Simulation summary

Compound; Space group; System; Functional; Remark; Result
orthorhombic Mo3Te8W; Pmm2; +1.6% biaxial strain in the (010) plane, other dimensions held; rev-vdW-DF2; doubtful; conduction-band effective mass 0.55 mₑ
orthorhombic NiPdSn2; Pmn21; -; PET-OMat-S (machine-learned potential); -; lowest zone-center optical phonon frequency (negative if imaginary) 72.90 cm^-1
rhombohedral HgPb3SeTe3; R3m; -; revTPSS; -; calculated smallest direct gap 0.750 eV
rhombohedral B2CaO6Pt; R-3; -; HSE06@PBE; -; calculated band gap 3.89 eV
wurtzite indium antimonide; -; -; GGA-PBE; -; lowest zone-center optical phonon frequency (negative if imaginary) 29.99 cm^-1
AsBrW; -; 2D sheet, -0.5% biaxial strain in its plane; GGA-PBEsol; doubtful; electronic density of states near the Fermi level (within about 0.2 eV) 0.217 states/eV per atom
cubic AgBa2Sb; Fm-3m; -1.5% biaxial strain in the (001) plane; optB88-vdW; without LO-TO splitting; maximum zone-center phonon frequency (no LO-TO splitting) 94 cm^-1
tetragonal CdTe2Zn; P-4m2; -1.2% biaxial strain in the (110) plane; GGA-PBEsol; -; "directionally averaged hole effective mass (harmonic mean) 0.156 mₑ; E(ε) − E(0) 1.482 meV/atom; average of the two in-plane principal stresses (tension taken as positive) -0.646 GPa"